Calculated properties

When HfWS₅ (I4mm, No. 107) (at 1 GPa) is calculated with DFT-PBE, the cell parameter a is 6.504 Å, the c-axis length is 11.37 Å, the theoretical density is 3.610 g/cm3, the ⟨dNN⟩ is 2.284 Å, the shortest S–neighbor distance in the first coordination shell is 2.206 Å and the longest S–neighbour distance in the first coordination sphere is 2.430 Å. We ran vdW-DF-cx on Ba2LaNbO6 (C2/m) (+1.5% uniaxial strain along [001]) and found that its computed smallest direct gap is 3.143 eV. When Na4CoO3 (Cc) is calculated with PBE+U, the magnetization M is 0.00 μ_B/atom. When InAl₂P₃ (P3m1, No. 156) is calculated with DFT-PBEsol, the incompressibility is 79 GPa. We ran DFT-r2SCAN on NaLaZr₂O₆ (Fm-3m, No. 225) and found that its cell parameter a is 8.238 Å, its theoretical density is 5.232 g/cm3 and its ⟨dNN⟩ is 2.230 Å. When SnSiO₄ (Cc, No. 9) is calculated with SevenNet-0 (machine-learned potential), the heat of formation is -2.07 eV per atom. We ran DFT (LDA) on ScB₃N₄ (P-6m2, No. 187) (remark: doubtful: it includes the strain energy of another functional's geometry) and found that its heat of formation is -0.28 eV per atom. When NbTaC₂ (P-6m2, No. 187) is calculated with DFT-PBE, the heat of formation is -0.48 eV per atom. When GaNbTe2 (P-3m1) is calculated with PET-OMAD-S (machine-learned potential), the average volume per atom is 24.2 A^3/atom. When Sr₂PVO₆ (P4/mmm, No. 123) is calculated with MACE-MPA-0 (machine-learned potential) (remark: without LO-TO splitting), the top zone-centre optical mode is 954 1/cm. When YCd₂InO₅ (P6₃/mmc, No. 194) is calculated with DFT-PBEsol, the hole effective mass mh* harmonically averaged over directions is 1.694 m_0, the VRH shear modulus G is 33.73 GPa, the Young's modulus (Voigt–Reuss–Hill average) is 93.17 GPa, the single-crystal elastic constant C11 is 188.5 GPa and the single-crystal elastic constant C12 is 116.2 GPa. We ran PBE+D4 on Cd₂SeTe (R3m, No. 160) and found that its lowest Γ-point phonon frequency excluding acoustic modes (imaginary reported as negative) is 26.74 1/cm. We ran PW91+U on InSbNi2O6 (R3) (+2% biaxial strain in the (0001) plane) and found that its magnetization M is 0.00 μ_B/atom. When GaYN2 (Cm) is calculated with DFT-PBE (remark: doubtful), the hole effective mass mh* harmonically averaged over directions is 2.279 m_0. We ran DFT-PBE on RuCo2NiSi8 (C2/m) (at 6 GPa) and found that its longest Ni–neighbour distance in the first coordination sphere is 2.357 Å and its volumetric strain is -3.213 %. When InAlPSb (P3m1) (on the lattice of GaAlPSb) is calculated with MACE-MPA-0 (machine-learned potential), the lowest Γ-point phonon frequency excluding acoustic modes (imaginary reported as negative) is 53.83 1/cm. We ran r2SCAN+D3(BJ) on TiPt3Se8 (C2/m) (+2.4% biaxial strain in the (100) plane) and found that its cell parameter a is 22.16 Å, its b is 3.776 Å, its c-axis length is 6.495 Å, its theoretical density is 8.073 g/cm3, its ⟨dNN⟩ is 2.535 Å and its shortest Ti–neighbor distance in the first coordination shell is 2.584 Å. We ran WC on a sheet of In2ClBr and found that its hole effective mass mh* harmonically averaged over directions is 0.725 m_0. We ran DFT-PBEsol on ZrTiO4 (F-43m) (on the lattice of GeTiO4) and found that its lowest Γ-point phonon frequency excluding acoustic modes (imaginary reported as negative) is -280.9 1/cm, its average high-frequency dielectric constant is 2.795, its directionally averaged long-wavelength refractive index is 1.672 and its birefringence Δn (ne − no) is 0.000. Measurements on ZrTiO4 (Pbcn) find a refractive index of 2.2 (film, at 500 nm). We ran DFT-PBE on thortveitite-type In2Ge2O7 (C2/m) (+3.6% biaxial strain in the (010) plane, other dimensions held) and found that its computed bandgap is 1.19 eV. Measurements on unstrained In2Ge2O7 (C2/m) find a band gap of 4.43 eV. We ran DFT-r2SCAN on SrSnBi₂ (I4/mmm, No. 139) and found that its average volume per atom is 31.5 A^3/atom. When SrCaTi₂O₆ (I-42m, No. 121) (-0.5% axial strain in the [110] direction) is calculated with DFT-PBE, the strain energy is 0.006 meV/atom and the uniaxial tensile stress (negative in compression) is -0.739 GPa. When a two-dimensional structure of HfPtS₂Te₂ (uniaxial strain εxx = +0.75%, x ∥ shortest lattice vector) is calculated with DFT-PBE (remark: doubtful), the electronic density of states near the Fermi level (within about 0.2 eV) is 0.284 states/eV per atom. When TaTiRu₂ (P4/mmm, No. 123) ([110]–[001] shear strain: +1.5%) is calculated with DFT-r2SCAN, the ⟨dNN⟩ is 2.686 Å, the shortest Ru–neighbor distance in the first coordination shell is 2.686 Å and the longest Ru–neighbour distance in the first coordination sphere is 2.713 Å.